{"compound": "TiMoN2", "space_group": "P63/mmc", "system": "-1% biaxial strain in the (0001) plane", "method": "MACE-MPA-0 (machine-learned potential)", "volume per atom [A^3/atom]": 9.7}